GGA-PBEsol predicts that diffusion of the pair of substitutional W and a vacancy on Si sites along the (011) twin boundary in MnP-type NiSi (remark: not checked against measurements) has a segregation energy relative to the same defect in bulk NiSi (negative = favourable) of -0.74 eV.